Task: estimate the PBEsol result for KTaO3 [Amm2].
Answer: bulk modulus B0 204 GPa
Measurements on KTaO3 (Pm-3m) find a bulk modulus of 230 GPa.

Q: What does rVV10 give for Ni5Se2Si [I4/mmm, #139]?
A: The bulk modulus B0 is 62 GPa.

Q: What does PET-MAD-S 1.6+D3(BJ) (machine-learned potential) give for Cd3Mg2Se2Te3 [Imm2, #44]?
A: The bulk modulus B0 is 42 GPa.

Q: What does EAM (force field) give for Cu3Ni3Ti2 [R32, #155]?
A: The bulk modulus B0 is 106 GPa.

Q: What does PET-OMat-S (machine-learned potential) give for Mo2NbTa8Ti [P-1, #2]?
A: The bulk modulus B0 is 185 GPa.

Q: What does PET-OMAD-S (machine-learned potential) give for AgBi2Pt [P-3m1, #164]?
A: The bulk modulus B0 is 79 GPa.

Task: estimate the PET-OMAD-S (machine-learned potential) result for HfSe4 [P4/mcc, #124].
Answer: bulk modulus B0 42 GPa

Task: estimate the PET-MAD-S 1.6 (machine-learned potential) result for Ge6TaZr2 [C222, #21].
Answer: bulk modulus B0 114 GPa

Q: What does rigid-ion Morse (force field) give for BaCaO4Sr2 [P4/mmm, #123]?
A: The bulk modulus B0 is 74 GPa.

Task: estimate the r²SCAN result for AlBaCu2 [C2/m, #12].
Answer: bulk modulus B0 55 GPa

Task: estimate the SevenNet-0 (machine-learned potential) result for Nb2O7Sr2 [C2/m, #12].
Answer: bulk modulus B0 72 GPa

Task: estimate the PET-MAD-S 1.6+D3(BJ) (machine-learned potential) result for Sb4Se4TeS [C2/m].
Answer: bulk modulus B0 37 GPa

Q: What does PBEsol give for La4PoTe3 [Pm-3m]?
A: The bulk modulus B0 is 60 GPa.

Q: What does PBEsol give for LiBa2AgP2 [P-6m2]?
A: The bulk modulus B0 is 51 GPa.

Task: estimate the PBEsol result for Co3Ir6Sc2Zr [C2/m, #12].
Answer: bulk modulus B0 245 GPa

Task: estimate the MACE-MPA-0 (machine-learned potential) result for CN4OZr6 [C2, #5].
Answer: bulk modulus B0 238 GPa

Task: estimate the EAM (force field) result for Co5Ni4Pt4 [I4/m, #87].
Answer: bulk modulus B0 199 GPa

Task: estimate the r²SCAN result for Ga2SiTe [I-42d, #122].
Answer: bulk modulus B0 57 GPa

Task: estimate the SevenNet-0 (machine-learned potential) result for V12As3P [Fm-3].
Answer: bulk modulus B0 172 GPa

Q: What does PET-OMAD-S (machine-learned potential) give for Cu12Ga3Ge [Fmm2, #42]?
A: The bulk modulus B0 is 131 GPa.

Task: estimate the PBEsol result for Zn3TlInSe6 [R3].
Answer: bulk modulus B0 42 GPa

Task: estimate the PET-MAD-S 1.6 (machine-learned potential) result for S2ScSe3SiY5 [Cm, #8].
Answer: bulk modulus B0 76 GPa

Q: What does EAM (force field) give for Co3Ni2Ag [P-6m2]?
A: The bulk modulus B0 is 140 GPa.

Task: estimate the PBEsol result for Cu2MnPt [I4/mmm, #139].
Answer: bulk modulus B0 182 GPa

Q: What does MACE-MPA-0 (machine-learned potential) give for Ba2BiSb3 [C2/m, #12] (remark: doubtful)?
A: The bulk modulus B0 is 37 GPa.

Q: What does PET-OMat-S (machine-learned potential) give for LaCe2In2 [Imm2]?
A: The bulk modulus B0 is 46 GPa.

Task: estimate the PBEsol result for Ag4Al5 [I4/mmm, #139].
Answer: bulk modulus B0 100 GPa

Task: estimate the PBEsol result for Mn6MoTi5 [Immm, #71].
Answer: bulk modulus B0 215 GPa

Task: estimate the PET-OMAD-S+D3(BJ) (machine-learned potential) result for AlGa3Mg4Se6Te4 [Cm, #8].
Answer: bulk modulus B0 45 GPa

Q: What does PET-OMAD-S (machine-learned potential) give for Ca3LaPt2Si2 [Pm, #6]?
A: The bulk modulus B0 is 59 GPa.

Q: What does r²SCAN give for Hg2MgSSeTe [P1, #1]?
A: The bulk modulus B0 is 47 GPa.

Task: estimate the PBEsol result for Ag2Au3 [P4/m, #83].
Answer: bulk modulus B0 153 GPa